At the harmonic transition-state theory on r²SCAN+rVV10//rev-vdW-DF2 level, the reaction Ru(acac)2(CO)2* → Ru(acac)2(CO)* + CO* on Ru(0001) precovered with 5.0 H per nm² (1.59 nm² cell, acac: acetylacetonate) (remark: the same calculation in rev-vdW-DF2 missed its lab check on clean surfaces' barriers; the search may have missed a lower arrangement of the layer; any barrier to entering the layer is left out; may be too fast, as any rise to the separated fragments isn't counted) shows a log10(s$_r$) at 300 °C, with s$_r$ the reactive sticking coefficient without blocking by the layer of 0.0.
At the HSE06 ΔSCF level, an O atom (bonded to 2 Si at 1.62 to 1.65 Å with an angle of 137°; 2.2 Å from the defect's centre; 1.9 Å into the amorphous SiO2 from the interface) at a Si dangling bond (backed by three O) with added Cl (charge 0; 2.9 Å into the amorphous SiO2 from the interface) in a stack of SiO$_2$-on-silicon system with (001) substrate orientation (remark: atoms' shifts narrowly missed their lab check; one small model of the interface) shows an O 1s chemical shift relative to the same atom in the absence of the defect of 0.32 eV.
At the RPBE level, Cu self-diffusion along the coincidence interface of Cu(111) with Ti(0001) (CSL-type match of 4:3 surface cells, in-plane rotation 30°, Ti strain -0.6% and -0.6%) (remark: the same calculation in r2SCAN missed its lab check; an idealized interface; may depend on the cell's width) shows an energy barrier for migration of copper self-interstitials parallel to [$\bar{1}$01] of 0.48 eV and an energy barrier for migration of copper self-interstitials parallel to [1$\bar{2}$1] of 0.48 eV.
According to r²SCAN+rVV10, HfI4 adsorbed on a full inhibitor layer of butanethiol (bound by BuSH → C4H9* + S* + ½ H2; 2.7 per nm²), less one molecule per cell, on clean W(110) (simulation cell cross-section 1.48 nm²) has a d$_{min}$(Hf_molecule–W_surface) of 2.86 Å, a minimum Hf(molecule)–S(inhibitor) distance of 2.52 Å, a vertical position of the precursor's Hf atom relative to the topmost non-hydrogen atom of the unperturbed layer, positive above of -2.1 Å and a Bader charge of the adsorbate of -0.34 e.